First-principles data

crystal  space group  system  method  remark  result
HfB2  P6/mmm  N trapped at a vacancy of Hf, N next to 2 B  DFT-r2SCAN  -  net Bader charge of nitrogen -1.93 e; V_Bader(N) 11.8 Å^3
cubic ZnS  -  defect pair of aluminum incorporated on the zinc sublattice and a vacancy on the zinc sublattice, charge -1, Cs symmetry, local vibrational mode: the highest of 5 found about its light atoms, mainly a stretch of S-Al  DFT-r2SCAN  the defect has a further local mode, which wasn't calculated  harmonic frequency shift Δω for ³⁴S substituting for one ³²S at a distance of 2.21 Å from the defect's aluminum -4.8 cm^-1
4H-SiC  P63mc  Pd on C's site, 4H polytype, hexagonal (h) C site, neutral, 1e20 defects/cm³, averaged over directions  PBEsol (partly with r2SCAN force constants) + T-matrix and Boltzmann transport  the same calculation in r2SCAN missed its lab check; from a small supercell, whose images affect the defect strongly  phononic thermal conductivity k_ph at 200 K 178 W/m-K; phononic thermal conductivity k_ph at 400 K 98.9 W/m-K; phononic thermal conductivity k_ph at 600 K 72.8 W/m-K
Ni(CH₂CHCH)* on Al-terminated NiAl(100)  -  -  r2SCAN+rVV10//rev-vdW-DF2  the same calculation in rev-vdW-DF2 missed its lab check  reaction energy of formation from solid nickel, gaseous CH₄ and gaseous H₂ 1.94 eV
adsorbed MoF₅ on Si-terminated Mo₃Si(110) carrying 7.4 pre-adsorbed Cl per nm²  -  supercell area of 1.35 nm²  rev-vdW-DF2  the layer rearranges into a higher form than its reference, and a lower one may exist; it may split as it lands  adsorbate net charge from Bader charge analysis -2.10 e; ΔΦ_ads 0.33 eV; ω_max of the adsorbate (harmonic) 621 cm^-1
gaseous Mn(allyl)2  -  name: bis(allyl)manganese  CCSD(T)//ωB97X-D3(BJ)  not checked against measurements; a ground state's spin is unsure  IP_vert 6.37 eV; ionization energy (adiabatic, cation rearranged) 6.18 eV; AEA 0.56 eV; vertical detachment energy of the anion 0.86 eV
Mn at the Σ9 (221)[1-10] symmetric tilt grain boundary in bcc Mo  -  replacing Mo, 1.12 solute atoms per nm²  DFT-r2SCAN  the functionals differ on the solute's moment  magnetic moment at the Mn solute site 2.35 μB
OH-terminated α-cristobalite SiO₂(101) with 4.9 single Si-OH groups per nm²  -  band of the C-H stretch of CH bonded to two C and Ru (5 modes per cell) at the reacting site before the step O-Ru(C5H5)* + HCOOH → O-Ru(O2CH)* + CpH (earlier: RuCp2 binds at O-H and loses Cp as CpH), 1.6 nm² surface cell  rev-vdW-DF2  such values missed their lab check in r2SCAN+rVV10  intensity-weighted band centre (harmonic) 3124 cm^-1
amorphous In-Ga-Zn oxide (In:Ga:Zn = 1:3:2)  -  Zn atom (bonded to 4 O at 1.87 to 2.10 Å), defect-free, quenched sample 6  r2SCAN with semicore states  such values missed their lab check; a learned potential made the glass  ⁶⁷Zn quadrupolar coupling constant C_Q -26.7 MHz
Si  Fd-3m, #227  substitutional Pb on the Si site at the 90° Shockley partial dislocation, Burgers vector 1/6⟨112⟩, line along ⟨110⟩, glide plane (111), core structure: glide set, with the single-period reconstruction, one defect per 15.4 Å of line  DFT-r2SCAN  this method missed its lab check  defect–dislocation interaction energy at defect charge q = 0, with attraction counted as positive 0.60 eV
O_i near the o-HfO₂(100)/a-SiO₂ interface  -  0.5 Å into amorphous SiO₂ from interface 1, bonded to 1 Hf + 1 O at charge +1 and to 1 Hf + 1 Si at charge -2  DFT-HSE06  one site in one model; this method missed its lab check  disproportionation energy U_eff for 2 D^q → D^(q+1) + D^(q−1), q = 0 0.39 eV; disproportionation energy U_eff for 2 D^q → D^(q+1) + D^(q−1), q = -1 -0.94 eV
O vacancy in the interfacial region of orthorhombic HfO₂(100) on amorphous Al₂O₃  -  3-coordinated site (all Al) in amorphous Al₂O₃, 5.1 Å away from interface 2  DFT-HSE06  one site in one model  net spin polarization N↑ − N↓ in charge state +2 0.00 μB; shortest Al···Al separation across the vacancy, charge state +2 3.31 Å
alpha-quartz GeO₂  P3₁21, #152  vacancy-mediated chlorine diffusion on the oxygen sublattice, path: the lowest for long-range travel along one line, charge +3  DFT-HSE06  the pair may not be bound; a rival form or path lies close; depends on the cell's size; not checked against measurements  volume of migration, defined as +∂E_m/∂p -20.0 Å^3; dE_m/dε for in-plane biaxial strain, (001) plane (ε > 0 in tension) 17 meV/%; lowest (signed) strain coefficient of the migration energy among orientations, under uniaxial tension along [100] -105 meV/%; max. dE_m/dε over orientations (uniaxial stress ∥ [100], tensile ε > 0) 86 meV/%
amorphous In-Ga-Zn-O (In:Ga:Zn = 1:2:1)  -  O atom (bonded to 2 In, 1 Ga and 1 Zn; 2.68 Å from the defect) at an O vacancy (charge 0; the missing O was bonded to 2 In and 1 Ga; nearest metals Zn at 1.5 Å, Ga at 1.8 Å, In at 2.2 Å, In at 2.4 Å and In at 3.7 Å)  LAK on r2SCAN geometries  such values missed their lab check; a learned potential made the glass; the sign means little, as η is near 1  ¹⁷O quadrupolar coupling constant C_Q -3.82 MHz
MgF2(110)  -  ligand transfer F* + AlCl(CH3)2 → CH3* + AlFCl(CH3), which hands CH3 to a top Mg atom (originally bonded to 5 F), 1.58 nm² cell  r2SCAN+rVV10  the saddle may be that of another motion  C-Mg separation at the saddle point (bond formed in the reaction) 2.16 Å; Al-F separation at the saddle point (bond formed in the reaction) 1.81 Å; interatomic Al-C distance in the activated complex (bond cleaved by the reaction) 3.38 Å; lower bound on the magnitude of the transition-state imaginary frequency 46 cm^-1
hydroxylated cubic bixbyite In₂O₃(111) with 3.4 bridging OH groups per nm²  -  reaction O-H* + Ta(NMe2)5 → O-Ta(NMe2)4* + HNMe2 (first ligand exchange), 1.78 nm² supercell  rev-vdW-DF2//r2SCAN+rVV10  not checked against measurements; charge probably enters the slab's conduction band, so it's sensitive to the k-mesh and method  energy of the adsorbed products relative to the separated reactants, before desorption -1.75 eV; E_des of the gaseous product 0.56 eV